Computed values

At the DFT-LDA level, Sr6SnGeO2 (Imm2) shows a cell volume per atom of 24.8 Å³ per atom.

At the MACE-MPA-0 (machine-learned potential) level, B3AlNAs2P (Amm2) shows a cell volume per atom of 12.9 Å³ per atom.

At the GGA-PBEsol level, tetragonal SnTiO₃ shows a cell volume per atom of 12.9 Å³ per atom.

According to SevenNet-l3i5 (machine-learned potential), La₆As₃BiSb₂ (C2/m) has a cell volume per atom of 32.7 Å³ per atom.

According to GGA-PBEsol, Ba₆O₅F (C2/m) has a cell volume per atom of 20.6 Å³ per atom.

According to EAM (force field), TaAg₂Cu (P4/mmm) (remark: doubtful: it relaxed to a cell whose proportions differ from the given one's by over 8%) has a cell volume per atom of 16.2 Å³ per atom.

At the rev-vdW-DF2 level, In₃GaTe₃S (Cm) shows a cell volume per atom of 32.3 Å³ per atom.

At the r2SCAN+D3(BJ) level, Ga₂SeS (Cm) shows a cell volume per atom of 23.1 Å³ per atom.

According to HSE06 hybrid DFT, B₄As₃P (P4̄3m) has a cell volume per atom of 13.0 Å³ per atom.

At the GGA-PBEsol level, Y₄Co₃NiSn₂ (Cm) shows a cell volume per atom of 19.6 Å³ per atom.

At the GGA-PBEsol level, CaPdP (Pmc2₁) shows a cell volume per atom of 19.3 Å³ per atom.

According to GGA-PBEsol, Hf₂RuGe₂ (P4/mbm) has a cell volume per atom of 16.7 Å³ per atom.

At the GGA-PBEsol level, CaLa₄Te₅ (I4/mmm) shows a cell volume per atom of 32.3 Å³ per atom.

According to MEAM (force field), CoNi₄Al₅ (C2/m) (remark: doubtful: it relaxed to a cell whose proportions differ from the given one's by over 8%) has a cell volume per atom of 12.0 Å³ per atom.

According to PET-OMat-S (machine-learned potential), BaAg₃In (I4mm) has a cell volume per atom of 27.1 Å³ per atom.

According to GGA-PBEsol, Ba₃CaMg (Cmcm) has a cell volume per atom of 47.1 Å³ per atom.

According to HSE06 hybrid DFT, LiCaInF₆ (P3) has a cell volume per atom of 11.1 Å³ per atom.

At the PET-OMAD-S (machine-learned potential) level, Ti4Pd2SiGe3 (Amm2) shows a cell volume per atom of 15.2 Å³ per atom.

According to HSE06 hybrid DFT, Cu₂ZnSiSSe₃ (Cm) has a cell volume per atom of 20.6 Å³ per atom.

At the EAM (force field) level, Zr₂TiPt₉ (P3̄m1) shows a cell volume per atom of 16.7 Å³ per atom.

According to GGA-PBEsol, Cs₅CuBi₂ (R3̄m) has a cell volume per atom of 44.5 Å³ per atom.

At the rev-vdW-DF2 level, Se₈Te₃O (C2) shows a cell volume per atom of 27.0 Å³ per atom.

According to AM05, FeIn3 (P42/mnm) has a cell volume per atom of 20.4 Å³ per atom.

At the HSE06 hybrid DFT level, BaCuPS₄ (I4̄) shows a cell volume per atom of 26.9 Å³ per atom.

At the PET-MAD-S 1.6 (machine-learned potential) level, Mg₃BeC₂ (Pn3̄m) shows a cell volume per atom of 11.8 Å³ per atom.

According to SevenNet-0 (machine-learned potential), TiCoGeSi (Pmn2₁) has a cell volume per atom of 13.4 Å³ per atom.

According to GGA-PBEsol, Y₂OsNiSi₄ (Pm) has a cell volume per atom of 16.7 Å³ per atom.

According to PET-OMat-S (machine-learned potential), Ag₂SiTe₃ (Imm2) has a cell volume per atom of 31.3 Å³ per atom.

At the r2SCAN meta-GGA level, Ta₄Pt₄SiGe₃ (Cm) shows a cell volume per atom of 16.0 Å³ per atom.

At the BEEF-vdW level, VMoGe4 (Cmme) shows a cell volume per atom of 15.2 Å³ per atom.

According to PET-MAD-S 1.6+D3(BJ) (machine-learned potential), ScCl₂Br (C2/m) has a cell volume per atom of 27.4 Å³ per atom.

At the HSE06 hybrid DFT level, Ag₂CdSiSTe₃ (P1) shows a cell volume per atom of 29.2 Å³ per atom.